Compound & Symmetry & Case & Theory & Remark & Result \\
\hline
Fe$_5$Sn & P-3m1 & - & GGA-PBEsol & - & net magnetic moment μ 1.9 μB/atom \\
GaNi$_2$Y$_2$ & Immm & (001) in-plane biaxial strain of -1.5% & PET-OMat-S (machine-learned potential) & - & V/N 18 Å³/atom \\
Li2NaTaS4 & P-42m & - & DFT-LDA & - & V/N 29 Å³/atom \\
As$_2$BGa$_2$InP$_2$ & Cm & - & vdW-DF2 & doubtful: it includes the strain energy of another functional's geometry & ΔE$_f$ 0.0 eV per atom \\